crystal & symmetry & case & functional & remark & result \\
\hline
AgBi2F8 & C2/m & - & BEEF-vdW & doubtful: the average over energy may be far from the value at the Fermi level itself, and can even change the other way & electronic DOS in a window of about ±0.4 eV centered on the Fermi energy 0.364 states/eV per atom \\
Sc3VRu4 & P4/mmm & Mg substituting for Sc (14-fold site), 1 in 12 & optB88-vdW & - & electronic DOS in a window of about ±0.4 eV centered on the Fermi energy 0.645 states/eV per atom \\
Sr$_{2}$Ag$_{3}$ZnAl$_{4}$ & C222 & - & r²SCAN & - & electronic DOS in a window of about ±0.4 eV centered on the Fermi energy 0.434 states/eV per atom \\
Fe3CoNi12 & P4/mmm & Cu substituting for Ni (site 1 of 5), 8.33% Cu & r²SCAN & - & electronic DOS in a window of about ±0.4 eV centered on the Fermi energy 0.737 states/eV per atom; spin polarization P close to the Fermi level -62.03 %; net spin magnetic moment per cell 19.11 Bohr magnetons; maximum spin magnetic moment on a single atom 3.198 Bohr magnetons \\